Calculated properties

With HSE06 with spin-orbit coupling, we obtain for CsGeI2Br [Cm] a fraction of the CBM spin texture along a single axis (HSE06) of 93 %, a CBM spin splitting (HSE06) of 27 meV, a HSE06+SOC band gap of 1.05 eV, a proportion of spin along one axis at the top of the valence band (HSE06 functional) of 60 %, a HSE06 spin-splitting energy ΔE at the VBM of 2 meV and a CBM Rashba splitting coefficient calculated with HSE06 of 0.89 eV Å.
Calculations on ZnMoTeO6 [P21212] with HSE06 with spin-orbit coupling yield a fraction of the CBM spin texture along a single axis (HSE06) of 100 %, a CBM spin splitting (HSE06) of 18 meV, a HSE06+SOC band gap of 4.32 eV, a HSE06 spin-splitting energy ΔE at the VBM of 8 meV, a CBM Rashba splitting coefficient calculated with HSE06 of 0.28 eV Å and an overall uniaxial spin fraction at the conduction band minimum in HSE06 of 100 %.
With HSE06 with spin-orbit coupling, we obtain for HTeO2F [P212121] a fraction of the CBM spin texture along a single axis (HSE06) of 100 %, a CBM spin splitting (HSE06) of 28 meV, a HSE06+SOC band gap of 5.04 eV, a proportion of spin along one axis at the top of the valence band (HSE06 functional) of 57 %, a HSE06 spin-splitting energy ΔE at the VBM of 3 meV and a CBM Rashba splitting coefficient calculated with HSE06 of 0.33 eV Å.
Calculations on Bi3TeI7 [P3m1] with HSE06 with spin-orbit coupling yield a fraction of the CBM spin texture along a single axis (HSE06) of 50 %, a CBM spin splitting (HSE06) of 29 meV, a HSE06+SOC band gap of 1.40 eV, a HSE06 spin-splitting energy ΔE at the VBM of 24 meV, a CBM Rashba splitting coefficient calculated with HSE06 of 0.69 eV Å and an overall uniaxial spin fraction at the conduction band minimum in HSE06 of 50 %.
Calculations on RbBiF4 [P21] with HSE06 with spin-orbit coupling yield a fraction of the CBM spin texture along a single axis (HSE06) of 100 %, a CBM spin splitting (HSE06) of 398 meV, a HSE06+SOC band gap of 4.70 eV, a proportion of spin along one axis at the top of the valence band (HSE06 functional) of 58 %, a HSE06 spin-splitting energy ΔE at the VBM of 3 meV and a CBM Rashba splitting coefficient calculated with HSE06 of 1.60 eV Å.
Calculations on TlYP2Se6 [P21] with HSE06 with spin-orbit coupling yield a fraction of the CBM spin texture along a single axis (HSE06) of 88 %, a CBM spin splitting (HSE06) of 3 meV, a HSE06+SOC band gap of 2.04 eV, a proportion of spin along one axis at the top of the valence band (HSE06 functional) of 93 %, a HSE06 spin-splitting energy ΔE at the VBM of 19 meV and a CBM Rashba splitting coefficient calculated with HSE06 of 0.12 eV Å.
Calculations on Hg2TeO3 [Pma2] with HSE06 with spin-orbit coupling yield a fraction of the CBM spin texture along a single axis (HSE06) of 97 %, a CBM spin splitting (HSE06) of 23 meV, a HSE06+SOC band gap of 2.94 eV, a HSE06 spin-splitting energy ΔE at the VBM of 0.000 meV, a CBM Rashba splitting coefficient calculated with HSE06 of 0.33 eV Å and a Rashba spin-orbit coupling parameter at the top of the valence band in HSE06 of 0.03 eV Å.
Calculations on BaPtSe [P213] with HSE06 with spin-orbit coupling yield a fraction of the CBM spin texture along a single axis (HSE06) of 33 %, a CBM spin splitting (HSE06) of 5 meV, a HSE06+SOC band gap of 0.78 eV, a HSE06 spin-splitting energy ΔE at the VBM of 142 meV, a CBM k-linear spin-splitting strength (HSE06+SOC) of 0.22 eV Å and an overall uniaxial spin fraction at the conduction band minimum in HSE06 of 33 %.